DFT results

* SnCoAg2S4 (space group #82), ε_biax = +1% in the (001) plane, all other strains zero: MACE-MPA-0 (machine-learned potential) energy relative to the unstrained cell 1.533 meV/atom, mean in-plane stress, positive in tension 1.053 GPa
* Mn4WNb (space group #164), (0001)-plane biaxial strain: +2%: PBEsol energy relative to the unstrained cell 14.33 meV/atom, mean in-plane stress, positive in tension 9.164 GPa
* monoclinic barium bismuth oxide (space group #12), under +5.4% shear between [010] and [100]: PBEsol energy relative to the unstrained cell 5.280 meV/atom, shear stress 2.063 GPa
* Li2CaAg2P2 (space group R-3m), -2.4% biaxial strain in the (10-10) plane, other dimensions held: r²SCAN (remark: doubtful) energy relative to the unstrained cell 9.979 meV/atom
* Ga2Pd4Mg3 (space group #164), (0001)-plane biaxial strain: -2.4%: HSE12 (remark: doubtful) energy relative to the unstrained cell 14.20 meV/atom
* Ga9Mn3Y (space group #12), under uniaxial strain of +3% in the [001] direction, other dimensions fixed: PBEsol (remark: doubtful) energy relative to the unstrained cell 7.027 meV/atom
* CdBr2, sheet, -1% uniaxial strain in its plane, at right angles to a shortest lattice vector: PBEsol energy relative to the unstrained cell 0.435 meV/atom, uniaxial stress, positive in tension -0.261 N/m
* K2CaSe2 (space group #164), (10-10)-plane biaxial strain: +0.8%: PET-OMat-S (machine-learned potential) energy relative to the unstrained cell 0.384 meV/atom, mean in-plane stress, positive in tension 0.222 GPa
* NiCoFe2Mn (space group #42), uniaxial strain ε = +1% along [010]: PET-OMat-S (machine-learned potential) energy relative to the unstrained cell 0.354 meV/atom, uniaxial stress, positive in tension 1.056 GPa
* alpha-silver antimony disulfide (space group #15), (100)-plane biaxial strain: +2.4%: PBEsol energy relative to the unstrained cell 3.183 meV/atom, mean in-plane stress, positive in tension 0.962 GPa
* HfTiSSe3 (space group Pm), +4.5% shear strain between [010] and [100]: r2SCAN+D3(BJ) energy relative to the unstrained cell 1.801 meV/atom, shear stress 0.553 GPa
* CuAgCs2Br6 (space group #139), (001)-plane biaxial strain: +3%: vdW-DF-cx energy relative to the unstrained cell 10.21 meV/atom, mean in-plane stress, positive in tension 1.666 GPa